Simulation summary

We ran WC on SrZrO3 (Imma) and found that its calculated VBM–CBM gap is 3.58 eV.

We ran PET-MAD-S 1.6 (machine-learned potential) on Sr5SnS6 (C2/m) and found that its bulk modulus B0 is 53 GPa.

We ran HSE06 on Zn3STeSe (Cc) and found that its energy relative to the composition-weighted average of Zn3SSe2 and Zn3STe2 in their Cc forms is 8.623 meV atom⁻¹.

We ran r2SCAN+rVV10 on tungsten substituting for molybdenum (site 1 of 2) in Ta4NbMo2C7 (Cm) (1 in 6) and found that its DOS near EF (about ±0.4 eV) is 0.364 states/eV per atom.